Computed values

Compound  Case  Theory  Remark  Result
gas-phase abstraction Ir(EtCp)(cod) + OH → Ir(cyclo[C(CH2CH2)CHCHCHCH])(cod) + H2O  cod: 1,5-cyclooctadiene  transition-state theory with Eckart tunneling on PBE0-D3(BJ)//ωB97X-D3(BJ)  not checked against measurements; overstated, as the saddle lies below the reactants  log10 of the rate constant in cm³ molecule⁻¹ s⁻¹ (100 °C, high-pressure limit) -10.3; log10 of the rate constant in cm³ molecule⁻¹ s⁻¹ (200 °C, high-pressure limit) -10.9; log10 of the rate constant in cm³ molecule⁻¹ s⁻¹ (300 °C, high-pressure limit) -11.3; log10 of the rate constant in cm³ molecule⁻¹ s⁻¹ (400 °C, high-pressure limit) -11.6
amorphous InGaZnO_x (In/Ga/Zn molar ratio 1/3/2)  O atom (neighbours Ga at 1.93 Å (which has 4 O), Ga at 1.96 Å (3 O), Ga at 2.01 Å (4 O), In at 2.41 Å (5 O); 2.36 Å from the defect) at an O vacancy (charge 0; the missing O was bonded to 3 Ga; nearest metals Ga at 1.4 Å, Ga at 1.7 Å, Ga at 2.1 Å, Ga at 3.5 Å and Ga at 3.5 Å), 1 eV broadening, energy scale calibrated to ZnO's measured peak  r2SCAN with a full core hole  such values missed their lab check; a learned potential made the glass  onset of the O K-edge absorption (where the cross-section reaches 0.25 Mb) 532.60 eV; centroid of the O K-edge absorption (over 528 to 548 eV) 538.46 eV; peak energy of the O K-edge absorption (1st of 3 peaks) 533.8 eV; peak energy of the O K-edge absorption (2nd of 3 peaks) 536.4 eV; peak energy of the O K-edge absorption (3rd of 3 peaks) 538.4 eV
polar orthorhombic (Pca21) HfO2 with Ba on 3.12% of the cation sites and compensating vacancies on 1.56% of the O sites  (111) film at +1% biaxial strain, one quasi-random Hf31BaO63 cell, uniform polarization reversal through the tetragonal structure  r2SCAN meta-GGA  not checked against measurements; the tetragonal structure is distorted  switching barrier 72.7 meV per formula unit; energy of the reversed state relative to the start, with the dopants left in place 43.1 meV per formula unit; spontaneous polarization (half the charge switched along c) 44.5 μC/cm²
V_O filled by one H in amorphous In-Zn-O, In:Zn = 2:1  mean over sites  DD-PBE0  a learned potential made the glass; not checked against measurements; leaves out levels buried in the valence band, so may be too shallow; some of its traps are shallow in r2SCAN, and may ionise in a larger cell  filled Kohn-Sham defect level relative to the conduction band minimum (charge -1) -1.11 eV